{"compound": "NbVSi2", "space_group": "No. 47", "method": "PET-MAD-S 1.6 (machine-learned potential)", "incompressibility [GPa]": 155}
{"compound": "GaAlS3", "space_group": "R-3", "method": "SevenNet-l3i5 (machine-learned potential)", "incompressibility [GPa]": 90}
{"compound": "NaCl-type caesium fluoride", "method": "PBE", "incompressibility [GPa]": 21, "observed": "bulk modulus = 25 GPa"}
{"compound": "In2GaSb3", "space_group": "No. 156", "method": "PBE", "incompressibility [GPa]": 39}
{"compound": "CsCl-type ruthenium monosilicide", "space_group": "No. 221", "method": "MACE-MPA-0 (machine-learned potential)", "incompressibility [GPa]": 308}
{"compound": "Ge5Sn7", "space_group": "No. 156", "method": "r2SCAN", "incompressibility [GPa]": 51}
{"compound": "MgHg5S6", "space_group": "No. 156", "method": "PET-OMat-S (machine-learned potential)", "incompressibility [GPa]": 50}
{"compound": "Pt7Li", "space_group": "No. 225", "system": "fixed Pt7Cu cell", "method": "PET-OMat-S (machine-learned potential)", "incompressibility [GPa]": 204}
{"compound": "Y3InN4", "space_group": "No. 166", "method": "PBEsol", "incompressibility [GPa]": 172}
{"compound": "ordered In0.75Al0.25N", "space_group": "No. 6", "method": "GFN1-xTB (tight binding)", "incompressibility [GPa]": 80}
{"compound": "BaPbSn2O6", "space_group": "No. 123", "method": "MACE-MPA-0 (machine-learned potential)", "incompressibility [GPa]": 137}
{"compound": "ordered K0.5Li0.5TaO3", "space_group": "No. 65", "method": "SevenNet-0 (machine-learned potential)", "incompressibility [GPa]": 136}
{"compound": "Sr2RuNbO6", "space_group": "No. 123", "method": "SevenNet-0 (machine-learned potential)", "incompressibility [GPa]": 158}
{"compound": "ordered RbCl0.8I0.2", "space_group": "No. 123", "method": "PBE", "incompressibility [GPa]": 11}
{"compound": "Na2YSe2F", "space_group": "No. 65", "method": "SevenNet-0 (machine-learned potential)", "incompressibility [GPa]": 49}
{"compound": "ordered Ta0.5Nb0.5N", "space_group": "No. 44", "method": "PET-MAD-S 1.6+D3(BJ) (machine-learned potential)", "incompressibility [GPa]": 299}